Calculated properties

r2SCAN+rVV10 predicts that cubic calcium fluoride (110) covered by orthorhombic antimony selenide (101) has a work of interfacial separation of 0.21 J/m^2, a minimum interfacial distance of 2.90 angstrom and an interface dipole barrier of 0.18 eV. r2SCAN+rVV10 gives I4/mmm WSi2(001) on I4/mmm Sr3Ti2O7(001) (remark: this method failed a lab check: work of separation) a work of interfacial separation of 1.36 J/m^2.